| Formula | Symmetry | Case | Theory | Remark | Electron band mass [m_e] |
|---|---|---|---|---|---|
| ordered Sc0.6In0.4N | Immm, #71 | - | DFT (LDA) | - | 0.28 |
| Tl2NbO3F | I4mm | -1.5% uniaxial strain along [100] | DFT (PBEsol) | doubtful | 0.44 |
| C8H14O4 | P1 | -1% biaxial strain in the (010) plane | rVV10 | doubtful: the cell may not be fully relaxed | 6.64 |
| BeZn3Se4 | P-43m | +3% uniaxial strain along [001], other dimensions held | DFT (PBEsol) | - | 0.13 |